Computed values

With r²SCAN shifted to the HSE06 gap, we obtain for CsVF6 (R-3m) an E_onset (direct absorption, α = 1/μm) of 5.25 eV, a calculated energy difference ΔE (absorption onset minus band gap) of 0.15 eV, an E_onset (direct absorption, α = 10/μm) of 5.61 eV, a direct optical absorption coefficient α at λ = 589 nm of 0.00 per μm and an ideal solar cell efficiency η (thickness L = 0.5 μm, direct absorption) of 0.0 %.
Calculations on CuZn2SeO6 (C2/c) with r²SCAN shifted to the HSE06 gap yield an E_onset (direct absorption, α = 1/μm) of 3.21 eV, a calculated energy difference ΔE (absorption onset minus band gap) of 0.47 eV, an E_onset (direct absorption, α = 10/μm) of 3.78 eV, a direct optical absorption coefficient α at λ = 589 nm of 0.00 per μm and an ideal solar cell efficiency η (thickness L = 0.5 μm, direct absorption) of 2.3 %.
With r²SCAN+rVV10 shifted to the HSE06 gap, we obtain for EuCl2 (Pnma) an E_onset (direct absorption, α = 1/μm) of 3.48 eV, a calculated energy difference ΔE (absorption onset minus band gap) of 0.11 eV, an E_onset (direct absorption, α = 10/μm) of 4.32 eV, a direct optical absorption coefficient α at λ = 589 nm of 0.00 per μm and an ideal solar cell efficiency η (thickness L = 0.5 μm, direct absorption) of 1.3 %.
With r²SCAN+rVV10 shifted to the HSE06 gap, we obtain for AcSI (R-3m) an E_onset (direct absorption, α = 1/μm) of 4.58 eV, a calculated energy difference ΔE (absorption onset minus band gap) of 0.62 eV, an E_onset (direct absorption, α = 10/μm) of 4.72 eV, a direct optical absorption coefficient α at λ = 589 nm of 0.00 per μm and an ideal solar cell efficiency η (thickness L = 0.5 μm, direct absorption) of 0.0 %.
Calculations on C14H14CuN4O6 (P-1) with r²SCAN+rVV10 shifted to the HSE06 gap yield an E_onset (direct absorption, α = 1/μm) of 3.06 eV, a calculated energy difference ΔE (absorption onset minus band gap) of 0.42 eV, an E_onset (direct absorption, α = 10/μm) of 3.94 eV, a direct optical absorption coefficient α at λ = 589 nm of 0.00 per μm and an ideal solar cell efficiency η (thickness L = 0.5 μm, direct absorption) of 3.0 %.
With r²SCAN+rVV10 shifted to the HSE06 gap, we obtain for Rb6IBr2Cl3 (C2/m) an E_onset (direct absorption, α = 1/μm) of 5.32 eV, a calculated energy difference ΔE (absorption onset minus band gap) of 0.31 eV, an E_onset (direct absorption, α = 10/μm) of 6.35 eV, a direct optical absorption coefficient α at λ = 589 nm of 0.00 per μm and an ideal solar cell efficiency η (thickness L = 0.5 μm, direct absorption) of 0.0 %.
Calculations on Rb4NpO5 (I4) with r²SCAN shifted to the HSE06 gap yield an E_onset (direct absorption, α = 1/μm) of 4.57 eV, a calculated energy difference ΔE (absorption onset minus band gap) of 0.77 eV, an E_onset (direct absorption, α = 10/μm) of 4.94 eV, a direct optical absorption coefficient α at λ = 589 nm of 0.00 per μm and an ideal solar cell efficiency η (thickness L = 0.5 μm, direct absorption) of 0.0 %.
With r²SCAN+rVV10 shifted to the HSE06 gap, we obtain for Cs2LaPrS4 (P2/m) (remark: 4f levels left out) an E_onset (direct absorption, α = 1/μm) of 3.39 eV, a calculated energy difference ΔE (absorption onset minus band gap) of 0.23 eV, an E_onset (direct absorption, α = 10/μm) of 3.59 eV, a direct optical absorption coefficient α at λ = 589 nm of 0.00 per μm and an ideal solar cell efficiency η (thickness L = 0.5 μm, direct absorption) of 1.8 %.
Calculations on C13H18N4O2S (P-1) with r²SCAN+rVV10 shifted to the HSE06 gap yield an E_onset (direct absorption, α = 1/μm) of 4.42 eV, a calculated energy difference ΔE (absorption onset minus band gap) of 0.04 eV, an E_onset (direct absorption, α = 10/μm) of 4.55 eV, a direct optical absorption coefficient α at λ = 589 nm of 0.00 per μm and an ideal solar cell efficiency η (thickness L = 0.5 μm, direct absorption) of 0.0 %.
With r²SCAN shifted to the HSE06 gap, we obtain for Ba2Mg2B2TeO10 (Cmce) an E_onset (direct absorption, α = 1/μm) of 5.55 eV, a calculated energy difference ΔE (absorption onset minus band gap) of 0.41 eV, an E_onset (direct absorption, α = 10/μm) of 6.12 eV, a direct optical absorption coefficient α at λ = 589 nm of 0.00 per μm and an ideal solar cell efficiency η (thickness L = 0.5 μm, direct absorption) of 0.0 %.
Calculations on Ba2HoTaO6 (I4/m) with r²SCAN shifted to the HSE06 gap (remark: 4f levels left out) yield an E_onset (direct absorption, α = 1/μm) of 5.25 eV, a calculated energy difference ΔE (absorption onset minus band gap) of 0.19 eV, an E_onset (direct absorption, α = 10/μm) of 5.54 eV, a direct optical absorption coefficient α at λ = 589 nm of 0.00 per μm and an ideal solar cell efficiency η (thickness L = 0.5 μm, direct absorption) of 0.0 %.
Calculations on C14H8Mn2MoN12 (P-1) with r²SCAN+rVV10 shifted to the HSE06 gap yield an E_onset (direct absorption, α = 1/μm) of 3.50 eV, a calculated energy difference ΔE (absorption onset minus band gap) of 0.14 eV, an E_onset (direct absorption, α = 10/μm) of 4.54 eV, a direct optical absorption coefficient α at λ = 589 nm of 0.00 per μm and an ideal solar cell efficiency η (thickness L = 0.5 μm, direct absorption) of 1.0 %.
Calculations on KTlBeCl4 (P21/m) with r²SCAN shifted to the HSE06 gap with spin–orbit coupling yield an E_onset (direct absorption, α = 1/μm) of 5.26 eV, a calculated energy difference ΔE (absorption onset minus band gap) of 0.01 eV, an E_onset (direct absorption, α = 10/μm) of 5.35 eV, a direct optical absorption coefficient α at λ = 589 nm of 0.00 per μm and an ideal solar cell efficiency η (thickness L = 0.5 μm, direct absorption) of 0.0 %.
Calculations on Tl3BiCl6 (P42/m) with r²SCAN+rVV10 shifted to the HSE06 gap yield an E_onset (direct absorption, α = 1/μm) of 3.77 eV, a calculated energy difference ΔE (absorption onset minus band gap) of 0.25 eV, an E_onset (direct absorption, α = 10/μm) of 4.15 eV, a direct optical absorption coefficient α at λ = 589 nm of 0.00 per μm and an ideal solar cell efficiency η (thickness L = 0.5 μm, direct absorption) of 0.3 %.
Calculations on AgV2(PO4)(P2O7) (C2/c) with r²SCAN+U shifted to the HSE06 gap yield an E_onset (direct absorption, α = 1/μm) of 3.06 eV, a calculated energy difference ΔE (absorption onset minus band gap) of 0.17 eV, an E_onset (direct absorption, α = 10/μm) of 5.19 eV, a direct optical absorption coefficient α at λ = 589 nm of 0.00 per μm and an ideal solar cell efficiency η (thickness L = 0.5 μm, direct absorption) of 3.9 %.
With r²SCAN+rVV10 shifted to the HSE06 gap, we obtain for C7H8ClNO2 (P21/c) an E_onset (direct absorption, α = 1/μm) of 4.56 eV, a calculated energy difference ΔE (absorption onset minus band gap) of 0.09 eV, an E_onset (direct absorption, α = 10/μm) of 4.68 eV, a direct optical absorption coefficient α at λ = 589 nm of 0.00 per μm and an ideal solar cell efficiency η (thickness L = 0.5 μm, direct absorption) of 0.0 %.
With r²SCAN shifted to the HSE06 gap, we obtain for BaPtTeO6 (P312) an E_onset (direct absorption, α = 1/μm) of 4.06 eV, a calculated energy difference ΔE (absorption onset minus band gap) of 0.10 eV, an E_onset (direct absorption, α = 10/μm) of 4.28 eV, a direct optical absorption coefficient α at λ = 589 nm of 0.00 per μm and an ideal solar cell efficiency η (thickness L = 0.5 μm, direct absorption) of 0.0 %.
With r²SCAN+U shifted to the HSE06 gap, we obtain for Rb4CoO4 (P-1) an E_onset (direct absorption, α = 1/μm) of 3.33 eV, a calculated energy difference ΔE (absorption onset minus band gap) of 0.04 eV, an E_onset (direct absorption, α = 10/μm) of 3.57 eV, a direct optical absorption coefficient α at λ = 589 nm of 0.00 per μm and an ideal solar cell efficiency η (thickness L = 0.5 μm, direct absorption) of 2.1 %.
Calculations on C7H6O2 (P21/c) with r²SCAN+rVV10 shifted to the HSE06 gap yield an E_onset (direct absorption, α = 1/μm) of 3.92 eV, a calculated energy difference ΔE (absorption onset minus band gap) of 0.03 eV, an E_onset (direct absorption, α = 10/μm) of 3.93 eV, a direct optical absorption coefficient α at λ = 589 nm of 0.00 per μm and an ideal solar cell efficiency η (thickness L = 0.5 μm, direct absorption) of 0.1 %.
With r²SCAN+U shifted to the HSE06 gap, we obtain for K2Fe(SO4)2·2H2O (P-1) an E_onset (direct absorption, α = 1/μm) of 5.68 eV, a calculated energy difference ΔE (absorption onset minus band gap) of 1.33 eV, an E_onset (direct absorption, α = 10/μm) of 6.31 eV, a direct optical absorption coefficient α at λ = 589 nm of 0.00 per μm and an ideal solar cell efficiency η (thickness L = 0.5 μm, direct absorption) of 0.0 %.
With r²SCAN+U shifted to the HSE06 gap, we obtain for FeInF3 (I4/mcm) an E_onset (direct absorption, α = 1/μm) of 3.74 eV, a calculated energy difference ΔE (absorption onset minus band gap) of 0.92 eV, an E_onset (direct absorption, α = 10/μm) of 4.08 eV, a direct optical absorption coefficient α at λ = 589 nm of 0.00 per μm and an ideal solar cell efficiency η (thickness L = 0.5 μm, direct absorption) of 0.4 %.
With r²SCAN shifted to the HSE06 gap, we obtain for Cu2WO5 (C2/m) an E_onset (direct absorption, α = 1/μm) of 3.39 eV, a calculated energy difference ΔE (absorption onset minus band gap) of 0.08 eV, an E_onset (direct absorption, α = 10/μm) of 3.51 eV, a direct optical absorption coefficient α at λ = 589 nm of 0.00 per μm and an ideal solar cell efficiency η (thickness L = 0.5 μm, direct absorption) of 1.7 %.
Calculations on monoclinic SiP2O7 with r²SCAN shifted to the HSE06 gap yield an E_onset (direct absorption, α = 1/μm) of 9.24 eV, a calculated energy difference ΔE (absorption onset minus band gap) of 1.00 eV, an E_onset (direct absorption, α = 10/μm) of 9.81 eV, a direct optical absorption coefficient α at λ = 589 nm of 0.00 per μm and an ideal solar cell efficiency η (thickness L = 0.5 μm, direct absorption) of 0.0 %.
With r²SCAN shifted to the HSE06 gap, we obtain for SrMg3TiN4 (I41/a) an E_onset (direct absorption, α = 1/μm) of 3.85 eV, a calculated energy difference ΔE (absorption onset minus band gap) of 0.25 eV, an E_onset (direct absorption, α = 10/μm) of 4.17 eV, a direct optical absorption coefficient α at λ = 589 nm of 0.00 per μm and an ideal solar cell efficiency η (thickness L = 0.5 μm, direct absorption) of 0.2 %.
Calculations on C10H8ClN3O2Zn (P-1) with r²SCAN+rVV10 shifted to the HSE06 gap yield an E_onset (direct absorption, α = 1/μm) of 3.84 eV, a calculated energy difference ΔE (absorption onset minus band gap) of 0.01 eV, an E_onset (direct absorption, α = 10/μm) of 3.85 eV, a direct optical absorption coefficient α at λ = 589 nm of 0.00 per μm and an ideal solar cell efficiency η (thickness L = 0.5 μm, direct absorption) of 0.2 %.
Calculations on Ca4PbS5 (C2/m) with r²SCAN shifted to the HSE06 gap yield an E_onset (direct absorption, α = 1/μm) of 3.97 eV, a calculated energy difference ΔE (absorption onset minus band gap) of 0.71 eV, an E_onset (direct absorption, α = 10/μm) of 4.32 eV, a direct optical absorption coefficient α at λ = 589 nm of 0.00 per μm and an ideal solar cell efficiency η (thickness L = 0.5 μm, direct absorption) of 0.4 %.
With r²SCAN+rVV10 shifted to the HSE06 gap, we obtain for Sr5CaS6 (C2/m) an E_onset (direct absorption, α = 1/μm) of 3.96 eV, a calculated energy difference ΔE (absorption onset minus band gap) of 0.53 eV, an E_onset (direct absorption, α = 10/μm) of 4.11 eV, a direct optical absorption coefficient α at λ = 589 nm of 0.00 per μm and an ideal solar cell efficiency η (thickness L = 0.5 μm, direct absorption) of 0.0 %.
Calculations on Rb2U3ZrO12 (R-3m) with r²SCAN shifted to the HSE06 gap yield an E_onset (direct absorption, α = 1/μm) of 4.22 eV, a calculated energy difference ΔE (absorption onset minus band gap) of 0.46 eV, an E_onset (direct absorption, α = 10/μm) of 4.57 eV, a direct optical absorption coefficient α at λ = 589 nm of 0.00 per μm and an ideal solar cell efficiency η (thickness L = 0.5 μm, direct absorption) of 0.0 %.
Calculations on CaMnSe2 (P-3m1) with r²SCAN shifted to the HSE06 gap yield an E_onset (direct absorption, α = 1/μm) of 3.00 eV, a calculated energy difference ΔE (absorption onset minus band gap) of 0.38 eV, an E_onset (direct absorption, α = 10/μm) of 3.27 eV, a direct optical absorption coefficient α at λ = 589 nm of 0.00 per μm and an ideal solar cell efficiency η (thickness L = 0.5 μm, direct absorption) of 4.5 %.
Calculations on K3Er2ScSe6 (C2/m) with r²SCAN+rVV10 shifted to the HSE06 gap (remark: 4f levels left out) yield an E_onset (direct absorption, α = 1/μm) of 3.34 eV, a calculated energy difference ΔE (absorption onset minus band gap) of 0.78 eV, an E_onset (direct absorption, α = 10/μm) of 3.47 eV, a direct optical absorption coefficient α at λ = 589 nm of 0.00 per μm and an ideal solar cell efficiency η (thickness L = 0.5 μm, direct absorption) of 1.6 %.
Calculations on C30H30Dy2N2O16 (P-1) with r²SCAN+rVV10 shifted to the HSE06 gap (remark: 4f levels left out) yield an E_onset (direct absorption, α = 1/μm) of 4.43 eV, a calculated energy difference ΔE (absorption onset minus band gap) of 0.02 eV, an E_onset (direct absorption, α = 10/μm) of 4.81 eV, a direct optical absorption coefficient α at λ = 589 nm of 0.00 per μm and an ideal solar cell efficiency η (thickness L = 0.5 μm, direct absorption) of 0.0 %.
With r²SCAN shifted to the HSE06 gap, we obtain for CsKTeF6 (P3) an E_onset (direct absorption, α = 1/μm) of 6.32 eV, a calculated energy difference ΔE (absorption onset minus band gap) of 0.12 eV, an E_onset (direct absorption, α = 10/μm) of 6.36 eV, a direct optical absorption coefficient α at λ = 589 nm of 0.00 per μm and an ideal solar cell efficiency η (thickness L = 0.5 μm, direct absorption) of 0.0 %.